DFT results

We ran GGA-PBE on the (100) surface plane of PdNiGe2 (palladium nickel germanide) (space group Pmn21) (5.3 Å thick film) and found that its electron work function is 4.3 eV.
We ran MACE-MPA-0 (machine-learned potential) on Sc2GaAlO6 (scandium gallium aluminum oxide) (space group R3) and found that its C44 is 83.15 GPa, its maximum zone-centre phonon frequency ω_max of the modelled cell is 654.9 1/cm, its alloy formation enthalpy from the R3 parent compounds Ga3AlO6 and Sc3AlO6 is 6.412 meV atom⁻¹, its VRH Poisson's ratio is 0.286, its longitudinal wave velocity of the polycrystalline aggregate is 8.075 km/s and its polycrystalline transverse sound velocity is 4.423 km/s.
When a neutral Ga vacancy in In2GaP3 (space group P3m1) (24-atom cell) is calculated with r²SCAN, the average outward displacement of the defect's nearest neighbors is -0.054 angstrom and the displacement d_max of the most displaced host atom is 0.331 angstrom.
When the (100) surface plane of Ga2AsCl (space group Pmn21) (4.0 Å thick film) is calculated with DFT-LDA (remark: doubtful: it includes the strain energy of another functional's geometry), the γ_surf is 0.4 J/m2.